Computed values

Q: What does PBEsol give for CuZnS2 (P3m1) (biaxially strained by +3% in the (0001) plane, cell otherwise fixed)?
A: The density of states within about 0.2 eV of the Fermi level is 0.507 states/eV per atom, the mean Fermi velocity is 3.689 10⁵ m/s, the energy relative to the unstrained cell is 18.26 meV/atom and the mean in-plane stress, positive in tension is 5.071 GPa.

Task: estimate the AM05 result for CuS (Fm-3m) (on the lattice of CuSe).
Answer: density of states within about 0.2 eV of the Fermi level 0.613 states/eV per atom and mean Fermi velocity 6.799 10⁵ m/s

Q: What does PBE give for RbCuAlN2 (P-4m2) (+1% (001) biaxial strain)?
A: The density of states within about 0.2 eV of the Fermi level is 0.534 states/eV per atom, the spin polarisation near the Fermi level is 24.54 %, the largest spin moment on one atom is 0.244 μB and the energy relative to the unstrained cell is 1.088 meV/atom.

Task: estimate the PBE result for BeNi (Pm-3m) (+0.8% (001) biaxial strain).
Answer: density of states within about 0.2 eV of the Fermi level 0.480 states/eV per atom, mean Fermi velocity 4.580 10⁵ m/s, energy relative to the unstrained cell 0.502 meV/atom and mean in-plane stress, positive in tension 1.464 GPa

Q: What does PBE give for TiCu (P-6m2)?
A: The density of states within about 0.2 eV of the Fermi level is 1.175 states/eV per atom and the mean Fermi velocity is 2.731 10⁵ m/s.

Q: What does PBE give for HfZr2Ti2N5 (Immm)?
A: The density of states within about 0.2 eV of the Fermi level is 0.376 states/eV per atom.

Q: What does PBEsol give for Zr2CN (R-3m) (-0.5% biaxial strain in the (0001) plane)?
A: The density of states within about 0.2 eV of the Fermi level is 0.253 states/eV per atom, the mean Fermi velocity is 8.161 10⁵ m/s, the energy relative to the unstrained cell is 1.032 meV/atom and the mean in-plane stress, positive in tension is -2.646 GPa.

Task: estimate the PBE result for Be3ZnO3Te (Pm).
Answer: density of states within about 0.2 eV of the Fermi level 0.081 states/eV per atom

Task: estimate the PBE result for CsCl-type CaHg (Pm-3m).
Answer: density of states within about 0.2 eV of the Fermi level 0.597 states/eV per atom, mean Fermi velocity 7.550 10⁵ m/s, shear modulus (Hill average) 19.92 GPa, Young's modulus (Hill average) 50.47 GPa, elastic constant C11 54.05 GPa and elastic constant C12 27.03 GPa

Task: estimate the PBEsol result for TaMnGe4 (C2/m) (+1.2% [010] uniaxial strain).
Answer: density of states within about 0.2 eV of the Fermi level 0.390 states/eV per atom, spin polarisation near the Fermi level 10.31 %, largest spin moment on one atom 1.416 μB, energy relative to the unstrained cell 0.979 meV/atom and uniaxial stress, positive in tension 1.915 GPa

Task: estimate the rev-vdW-DF2 result for Si2CGe (P3m1) (external pressure of 4 GPa).
Answer: density of states within about 0.2 eV of the Fermi level 0.262 states/eV per atom and mean Fermi velocity 6.092 10⁵ m/s

Task: estimate the PBE result for GdCuSb2 (P4/nmm) (-1.5% biaxial strain in the (100) plane).
Answer: density of states within about 0.2 eV of the Fermi level 0.366 states/eV per atom, spin polarisation near the Fermi level -14.98 %, largest spin moment on one atom 6.744 μB, energy relative to the unstrained cell 3.756 meV/atom and mean in-plane stress, positive in tension -1.662 GPa